hexagonal HfNiAl [No. 189] by PBE -> energy of formation -0.64 eV per atom